{"compound": "crystalline HfNbC2 on amorphous HfO2 with 2 O/nm² between them", "method": "r²SCAN", "remark": "a learned potential made the glass; this method failed its lab check", "effective work function [eV]": 5.103}
{"compound": "Lu (0001)/MoB (001) interface", "method": "r²SCAN+rVV10", "work of separation [J/m²]": 3.99, "shortest distance across [Å]": 2.38, "contact potential [eV]": -1.23}
{"compound": "Ni(111) on B-ended Mo2B(001) (CuAl2 structure)", "method": "r²SCAN+rVV10", "remark": "this method failed its lab check", "work of separation [J/m²]": 4.63, "work of adhesion (at most twice the metal's surface energy) [J/m²]": 4.63, "contact angle [degrees]": 29}
{"compound": "Sr₀.₅Pb₀.₅SnO₃–La₀.₅Y₀.₅ScO₃ heterointerface, strained to KTaO₃ (001)", "method": "a dielectric-dependent hybrid+SOC", "hole barrier from the first layer into the second [eV]": 0.524, "calculated first layer's gap [eV]": 3.373, "calculated second layer's gap [eV]": 6.321}
{"compound": "P4/nmm ZrSiS(001) on Pbcn CaNb2O6(010)", "method": "r²SCAN+rVV10", "shortest distance across [Å]": 2.22, "interface dipole [eV]": 0.64}
{"compound": "InAs (100)/GaSb (100) interface, fit 2", "method": "r²SCAN+rVV10 with dielectric-dependent hybrid r²SCAN band edges", "valence offset (film less substrate) [eV]": -0.57, "observed": "the interface of GaSb with InAs: valence band offset = 0.51 eV (in size, InAs grown on GaSb)"}
{"compound": "ZnSSe (81.25% Se)–Zn₀.₈₇₅Cd₀.₁₂₅Se₀.₉₃₇₅Te₀.₀₆₂₅ heterointerface, strained to GaAs (110)", "method": "HSE06+SOC", "electron barrier from the first layer into the second [eV]": -0.060, "hole barrier from the first layer into the second [eV]": -0.306, "calculated first layer's gap [eV]": 2.358, "calculated second layer's gap [eV]": 1.992}
{"compound": "LaRh₂/GaN (000-1) Schottky contact", "method": "r²SCAN", "interface energy [J/m²]": 0.87}
{"compound": "R-3m PdCoO2(0001) on Ibam SiS2(100)", "method": "r²SCAN+rVV10 with HSE06 band edges", "remark": "this method failed a lab check: a barrier's change between two metals on one substrate", "electron barrier [eV]": 2.18, "hole barrier [eV]": 1.70}
{"compound": "ScAg on AlGaN2(0001)", "method": "r²SCAN", "interface energy [J/m²]": -0.76}
{"compound": "Mo₅Si₃/Si (111) Schottky contact, with interfacial Ge", "method": "r²SCAN with HSE06 band edges", "remark": "this method failed its lab check", "electron barrier [eV]": 0.59, "hole barrier [eV]": 0.53}
{"compound": "Pt2Sn3 on GaN(0001)", "method": "r²SCAN with HSE06 band edges", "remark": "this method failed its lab check", "electron barrier [eV]": 1.02, "hole barrier [eV]": 2.13}